First-principles data

Ir(111) with an adatom, added Ir atom (originally bonded to 3 Ir) carrying 2 hfac, 1.59 nm² cell by r2SCAN+rVV10 → Bader charge on Ir 1.08 e, Σq_Bader over the ligands -2.21 e, outward displacement of the Ir atom 0.55 Å, shortest Ir–surface bond length 2.58 Å, remaining surface coordination of the Ir atom, ligands excluded 1
diamond cubic silicon (Fd-3m), substitutional Ir impurity (Ir_{Si}) by r2SCAN (remark: may be far off, from a poor partition) → Bader charge of the Ir atom in charge state +1 -1.93 e, Bader charge of the Ir atom in charge state 0 -2.10 e, Bader charge of the Ir atom in charge state -1 -2.24 e
polar orthorhombic zirconia, Ir dopant on a Zr site (Ir_{Zr}) by r2SCAN → Bader charge of the Ir atom in charge state +3 2.35 e, Bader charge of the Ir atom in charge state +2 2.26 e, Bader charge of the Ir atom in charge state +1 2.05 e, Bader charge of the Ir atom in charge state 0 1.80 e, Bader charge of the Ir atom in charge state -1 1.44 e, Bader charge of the Ir atom in charge state -3 0.62 e